Computed values

| Crystal | Space group | Functional | Cell volume per atom [Å3/atom] |
|---|---|---|---|
| B$_{6}$FeSc$_{2}$ | Pbam, #55 | r2SCAN meta-GGA | 9.0 |
| CoGa$_{2}$Ru | P4/mmm, #123 | r2SCAN meta-GGA | 12.7 |
| Ni6Cu5Si | Cmmm | r2SCAN meta-GGA | 10.8 |
| Nb$_{3}$Ta$_{2}$W | Cmmm, #65 | r2SCAN meta-GGA | 17.6 |
| Ag$_{2}$La$_{3}$Ni$_{7}$ | R-3m, #166 | r2SCAN meta-GGA | 16.4 |
| HfSe$_{6}$U$_{2}$ | C2/m, #12 | r2SCAN+rVV10 | 29.0 |
| Pt$_{5}$Rh | Cmmm, #65 | r2SCAN meta-GGA | 15.1 |
| As$_{2}$O$_{8}$Ra$_{3}$ | R-3m, #166 | r2SCAN meta-GGA | 16.9 |